Calculated properties

crystal	symmetry	method	result
C10H18N4O3	#63	r2SCAN+rVV10	electron density of states mass 8.3 m_e; effective density of conduction states at 300 K 6e+20 per cm³; distance to the next conduction band 0.00 eV; hole mass 2.3 m_e; hole density of states mass 9.3 m_e; effective density of valence states at 300 K 7.1e+20 per cm³
FrY5S8	#12	r2SCAN+rVV10	electron density of states mass 0.98 m_e; effective density of conduction states at 300 K 2.4e+19 per cm³; distance to the next conduction band 0.36 eV; hole mass 1.6 m_e; hole density of states mass 2.9 m_e; effective density of valence states at 300 K 1.3e+20 per cm³
Rb4MgBr6	R-3c	r2SCAN+rVV10	electron density of states mass 0.36 m_e; effective density of conduction states at 300 K 5.5e+18 per cm³; distance to the next conduction band 1.23 eV; hole mass 19 m_e; hole density of states mass 20 m_e; effective density of valence states at 300 K 2.2e+21 per cm³
FrVI3	#194	r2SCAN+U+rVV10	electron density of states mass 3.3 m_e; effective density of conduction states at 300 K 1.5e+20 per cm³; distance to the next conduction band of its spin 0.00 eV; hole mass 4.8 m_e; hole density of states mass 7.1 m_e; effective density of valence states at 300 K 4.8e+20 per cm³
CsDySiS4	#19	r2SCAN+rVV10	electron density of states mass 2.9 m_e; effective density of conduction states at 300 K 1.3e+20 per cm³; distance to the next conduction band 0.00 eV; hole mass 2.2 m_e; hole density of states mass 4.8 m_e; effective density of valence states at 300 K 2.6e+20 per cm³
KCeAuS3	Cmcm	r2SCAN+rVV10	electron density of states mass 31 m_e; effective density of conduction states at 300 K 4.4e+21 per cm³; distance to the next conduction band 0.00 eV; hole mass 1.8 m_e; hole density of states mass 3.6 m_e; effective density of valence states at 300 K 1.7e+20 per cm³
Fr2VI5	#42	r2SCAN+U+rVV10	electron density of states mass 15 m_e; effective density of conduction states at 300 K 1.5e+21 per cm³; distance to the next conduction band of its spin 0.28 eV; hole mass 1.9 m_e; hole density of states mass 2.7 m_e; effective density of valence states at 300 K 1.1e+20 per cm³
MnInZrF7	#63	r2SCAN+U	electron density of states mass 1.9 m_e; effective density of conduction states at 300 K 6.5e+19 per cm³; distance to the next conduction band of its spin 0.19 eV; hole mass 10 m_e; hole density of states mass 7.5 m_e; effective density of valence states at 300 K 5.1e+20 per cm³
K2AsS3	#12	r2SCAN+rVV10	electron density of states mass 1.3 m_e; effective density of conduction states at 300 K 3.5e+19 per cm³; distance to the next conduction band 1.09 eV; hole mass 3.3 m_e; hole density of states mass 5.1 m_e; effective density of valence states at 300 K 2.9e+20 per cm³
MnGe2F6	C2/c	r2SCAN+U+rVV10	electron density of states mass 1.9 m_e; effective density of conduction states at 300 K 6.4e+19 per cm³; distance to the next conduction band of its spin 0.89 eV; hole mass 2.4 m_e; hole density of states mass 2.5 m_e; effective density of valence states at 300 K 1e+20 per cm³
Cs2MnI2Cl2	#12	r2SCAN+U+rVV10	electron density of states mass 2.5 m_e; effective density of conduction states at 300 K 9.8e+19 per cm³; distance to the next conduction band of its spin 0.23 eV; hole mass 2.9 m_e; hole density of states mass 3.1 m_e; effective density of valence states at 300 K 1.4e+20 per cm³
C7H8O2S2	#14	r2SCAN+rVV10	electron density of states mass 7.5 m_e; effective density of conduction states at 300 K 5.1e+20 per cm³; distance to the next conduction band 0.00 eV; hole mass 1.8 m_e; hole density of states mass 1.8 m_e; effective density of valence states at 300 K 6.3e+19 per cm³
C7H3ClN4	P21/c	r2SCAN+rVV10	electron density of states mass 5.5 m_e; effective density of conduction states at 300 K 3.2e+20 per cm³; distance to the next conduction band 0.00 eV; hole mass 3.0 m_e; hole density of states mass 3.4 m_e; effective density of valence states at 300 K 1.5e+20 per cm³
Ba2CrS4	#62	r2SCAN+rVV10	electron density of states mass 0.81 m_e; effective density of conduction states at 300 K 1.8e+19 per cm³; distance to the next conduction band of its spin 0.02 eV; distance to the conduction bottom of the other spin 0.68 eV; hole mass 1.4 m_e; hole density of states mass 1.3 m_e
InV2O6	C2	r2SCAN+U	electron density of states mass 1.9 m_e; effective density of conduction states at 300 K 6.6e+19 per cm³; distance to the next conduction band of its spin 0.30 eV; distance to the conduction bottom of the other spin 0.18 eV; hole mass 8.7 m_e; hole density of states mass 12 m_e
Li2DyErS4	#10	r2SCAN	electron density of states mass 0.97 m_e; effective density of conduction states at 300 K 2.4e+19 per cm³; distance to the next conduction band 0.01 eV; hole mass 0.95 m_e; hole density of states mass 2.8 m_e; effective density of valence states at 300 K 1.1e+20 per cm³